Within harmonic transition-state theory on r²SCAN+rVV10//rev-vdW-DF2, AlH(CH₃)₂* → Al(CH₃)₂* + H* on Al/Ni-terminated NiAl(110) with 3.2 preadsorbed CH₂CHCH₂ per nm² (0.94 nm² surface supercell) (remark: the same calculation in rev-vdW-DF2 missed its lab check on clean surfaces' barriers) is found to have a log10 of the forward rate constant in s⁻¹ (200 °C) of 11.0, a log10 of the forward rate constant in s⁻¹ (300 °C) of 11.5, a log10 of the forward rate constant in s⁻¹ (400 °C) of 11.8 and a log10 of the reaction probability per collision from the gas (300 °C, if the layer doesn't block it) of 0.0.